Simulation summary

compound, symmetry, system, functional, remark, result
ALD surface step CH3CH2OH* + Br* → CH3CH2O* + HBr* on Mo(110) with 5.3 nm⁻² of preadsorbed Br, -, 1.12 nm² of surface per periodic cell, rev-vdW-DF2, "not checked against measurements; the layer rearranges into a higher form than its reference, and a lower one may exist", ΔE_rxn (species adsorbed separately) 0.81 eV
amorphous In-Zn-O with In:Zn = 1:2, -, hydroxyl's O at interstitial H (charge +1), HSE06 on r2SCAN geometries, such values missed their lab check; a learned potential made the glass; some sites aren't minima in HSE06; some sites include a lasting rearrangement of the glass, mean absolute ¹⁷O NQCC (C_Q) for the 9 sites with a first coordination shell of 1 In and 2 Zn 5.35 MHz; ⟨abs(C_Q)⟩ of ¹⁷O over 6 sites bonded to 3 Zn 4.28 MHz
a shorted capacitor of polar (Pca21) Hf0.5Zr0.5O2 (111) between Rh(111) electrodes, -, "6 cation planes thick, ordered alloy, fcc Rh strained to fit the film, abrupt single-domain model, polarization counted from cubic fluorite, with 1/2 N added for each outermost cation at its top interface, polarized away from the top interface", PBEsol on r2SCAN+rVV10 geometries, not checked against measurements, Φ_n(top interface) − Φ_n(stoichiometric top interface) 0.55 eV
a-HfO2 slab with a surface OH concentration of 6.7 per nm², -, "reaction O-H* + AlMe2Cl → O-AlMeCl* + CH4 (first ligand exchange), calculated in a cell of 1.19 square nanometers", r2SCAN+rVV10, one patch of a glass that a learned potential made; other bonds change too, "change in outward dipole moment per cell from the initial surface to the transition state -0.15 e Å; highest occupied level of the slab relative to the vacuum level after the reaction and removal of any gaseous product -6.61 eV; lowest unoccupied energy level of the product slab with respect to vacuum, without any gaseous by-product -2.36 eV; net change over the step in the simulation cell's out-of-plane dipole (positive outwards, initial surface to final surface, any gas-phase product removed) -0.61 e Å"
isolated Mo adatom at the A-type step (square microfacet) of Os(0001), -, -, transition-state theory on PBEsol with r2SCAN+rVV10's prefactor, "the same calculation in r2SCAN+rVV10 missed its lab check on barriers; the prefactor is assumed, and may be tenfold off", push-out rate per path for descending the step at 25 °C 7.8e-06 s⁻¹; push-out rate per path for descending the step at 100 °C 0.027 s⁻¹; push-out rate per path for descending the step at 250 °C 290 s⁻¹; push-out rate per path for descending the step at 400 °C 50000 s⁻¹
6-layer MoS2 with stacking sequence AbA-BcB-AbA-BcB-CaC-BcB, -, "stacking written from the bottom layer up, anion sites capitalized", DFT (LDA), not checked against measurements, VB edge position relative to E_vac on the upper side -5.389 eV; E_CBM w.r.t. the vacuum above the top surface -4.633 eV
amorphous In-Ga-Zn-O (In:Ga:Zn = 2:3:1), -, "O atom (neighbours Zn at 1.91 Å (which has 4 O), In at 2.09 Å (5 O), In at 2.11 Å (5 O); 2.46 Å from the defect) at an O vacancy (charge 0; the missing O was bonded to 2 In and 1 Ga; nearest metals Ga at 1.5 Å, In at 1.7 Å, In at 2.5 Å, Ga at 2.8 Å and Zn at 3.1 Å)", DFT-r2SCAN, such values missed their lab check; a learned potential made the glass, ¹⁷O quadrupolar coupling constant C_Q 4.95 MHz; EFG tensor asymmetry 0.45
dissociation of adsorbed IrCl(CO)3 into adsorbed Ir(CO)3 and Cl on C2H5-precovered Ir(111) (3.9 C2H5 per nm²), -, 1.03 nm² of surface per periodic cell, harmonic transition-state theory on optB88-vdW//rev-vdW-DF2, "the same calculation in rev-vdW-DF2 missed its lab check on clean surfaces' barriers; the layer rearranges into a higher form than its reference, and a lower one may exist; an adsorbed state may be short-lived; it may split as it lands; the saddle has no imaginary mode on a rigid slab; may be too fast, as any rise to the separated fragments isn't counted", base-10 logarithm of the forward reaction rate constant in s⁻¹ at 200 °C 9.3; base-10 logarithm of the forward reaction rate constant in s⁻¹ at 300 °C 9.9; base-10 logarithm of the forward reaction rate constant in s⁻¹ at 400 °C 10.2
otherwise clean AlAs(001)-c(4×4)β, -, "reaction H* → H(g) (desorption of a radical) at a surface As atom, a neighbouring As bears nothing, the dimer is the middle one of its block, 1.28 nm² cell", RPBE//r2SCAN+rVV10, not checked against measurements; includes a rearrangement of the surface; the surface rearranged as it relaxed, "desorption energy, ΔE_des 1.55 eV"
bare Ru(10-10), -, "recoil ejection of Ru from the surface, kick along the outward normal to the Ru atom, which has 8 Ru-Ru bonds to the surface and is outermost, 0.92 nm² cell at 0 K, one trajectory after a recoil of 8.388 eV", r2SCAN molecular dynamics, -, vertical rise Δz of Ru at 150.46 fs 3.53 angstrom; vertical rise Δz of Ru at 198.46 fs 4.06 angstrom
p-OSG (SiCOH) with 2 CH3 per 3 Si (cell composition Si27C18O45H54), -, "reaction Si-CH3 + H2S → Si-SH + CH4 of one molecule with one Si-CH3 bond, attack at the Si of one SiO3C1 unit, 1.84 Å bond picked for low saddle-point energy, leaving C attached to 3 H and 1 Si at 111°, 111° and 111° to this bond", r2SCAN on r2SCAN+rVV10 geometries, not checked against measurements; the glass is a bond-switching model, E(pre-reaction complex) − E(empty glass) − E(free molecule) -0.21 eV
Ru2Al3, I4/mmm, "Hf migration by the vacancy mechanism, on Al's site, paired with a vacancy of Al", optB86b-vdW on r2SCAN geometries, "not checked against measurements; a lower, disordered structure isn't counted", solute–vacancy binding energy (positive = attractive) 0.01 eV
amorphous In-Ga-Zn-O (In:Ga:Zn = 2:1:2), -, "H atom (neighbours Ga at 1.63 Å (which has 3 O), Zn at 1.78 Å (3 O), In at 2.37 Å (4 O); nearest O at 2.69 and 2.90 Å) at an O vacancy holding two H (charge 0; as two H on metals; the missing O was bonded to 1 In, 1 Ga and 1 Zn; nearest metals Ga at 1.7 Å, Zn at 2.1 Å, In at 2.2 Å, Zn at 3.4 Å and Ga at 3.5 Å)", LAK on r2SCAN geometries, "such values missed their lab check, which had only other elements; a learned potential made the glass", ²H quadrupole coupling constant C_Q 0.063 MHz; EFG tensor asymmetry 0.51
amorphous In-Zn oxide (In:Zn = 1:1), -, "O atom (bonded to 4 In; 3.28 Å from the defect) at interstitial H (charge -1; as a hydroxyl; nearest metals In at 2.6 Å, In at 2.7 Å, In at 3.2 Å, In at 3.2 Å and In at 3.4 Å)", HSE06 on r2SCAN geometries, "such values missed their lab check; a learned potential made the glass; it may ionize in a larger cell; metals trap two of the electrons, and in HSE06 such forms are almost never as stable as charge +1", ¹⁷O quadrupolar coupling constant C_Q -2.38 MHz
WF6 on the fully Ge–H terminated Ge(110) surface, -, "non-dissociative adsorption, θ = 0.74 nm⁻²", r2SCAN+rVV10, "not checked against measurements; the gap nearly closes, so it's sensitive to the cell and method", "E_slab+ads − E_slab − E_ads,free -0.25 eV"
gas-phase reaction Hf(iBu)(OMe)3 → Hf(OMe)3 + iBu, -, -, a collision-limit estimate on ωB97M(2)//PBE0-D3(BJ), not checked against measurements, upper limit of log10 k∞ (k∞ in s⁻¹) at 200 °C -13.4; upper limit of log10 k∞ (k∞ in s⁻¹) at 300 °C -7.3; upper limit of log10 k∞ (k∞ in s⁻¹) at 400 °C -3.1